Calculated properties

DFT-PBE run on AlGaLu2O6 (R3) finished: volume = 11.1 Å³/atom
DFT (LDA) run on RuAg3Co2 (P2/m) finished: net moment = 0.60 μB/atom
GFN1-xTB (tight binding) run on ZrSi5N8 (Pm) (remark: doubtful) finished: mean electron mass = 4.71 m_e
HSE06@PBE run on Zn4S3Se (P3m1), +0.5% biaxial strain in the (11-20) plane finished: calculated band gap = 2.67 eV
DFT-HSE06 run on AlScYN3 (Cm), +3% uniaxial strain along [010] finished: calculated smallest direct gap = 2.033 eV
MACE-MPA-0 (machine-learned potential) run on AlFeBi2O6 (R3), -1.5% uniaxial strain along [0001] (remark: not the ground state) finished: energy relative to the unstrained cell = 1.350 meV/atom, uniaxial stress, positive in tension = -2.326 GPa
AM05 run on VNbN2 (P4/mmm) (remark: doubtful) finished: net moment = 0.13 μB/atom
DFT-PBEsol run on Ga3AlP4 (Amm2), at 1.5 GPa (remark: doubtful) finished: mean electron mass = 0.42 m_e
PBE+D3(BJ) run on Sb2S3 (R-3m), +2.4% biaxial strain in the (0001) plane, other dimensions held finished: energy relative to the unstrained cell = 10.40 meV/atom, mean in-plane stress, positive in tension = 2.832 GPa
AM05 run on AlCoLa2O6 (P4/mmm), +2% biaxial strain in the (100) plane (remark: doubtful) finished: density of states within about 0.2 eV of the Fermi level = 0.272 states/eV per atom
DFT (LDA) run on LiNa3S4 (P-3m1), -2.4% biaxial strain in the (0001) plane finished: mean electron mass = 0.49 m_e
DFT (LDA) run on RbCs3BrICl2 (P4/mmm) finished: energy of formation = -2.25 eV/atom